DFT results

Within DD-PBE0 on HSE06 geometries, the (Mg_Hf + Nb_Hf) complex in monoclinic hafnium dioxide (charge -2, spin 1/2, about C1 symmetry, nucleus: Nb with 7 O at 1.92 to 2.31 Å, part of the defect and with the most spin) (remark: not checked against measurements) is found to have a ⁹³Nb quadrupole coupling constant e²Qq/h of 123 MHz.